{"compound": "Sn2GeSi", "space_group": "R3m", "system": "-1.5% biaxial strain in the (0001) plane", "method": "evGW0@r²SCAN", "calculated direct gap Eg,dir [eV]": 0.805}
{"compound": "Al5PAs3Sb", "space_group": "Imm2", "method": "GGA-PBEsol", "calculated direct gap Eg,dir [eV]": 1.043}
{"compound": "Al4GaPSb4", "space_group": "R3m", "system": "+2% biaxial strain parallel to (0001)", "method": "WC", "remark": "doubtful: the gap is so narrow that the bands may be crossed or inverted", "calculated direct gap Eg,dir [eV]": 0.141}
{"compound": "wolframite-type zinc molybdenum oxide", "method": "TASK", "calculated direct gap Eg,dir [eV]": 3.014, "expt.": "band gap = 3.22 eV (wolframite)"}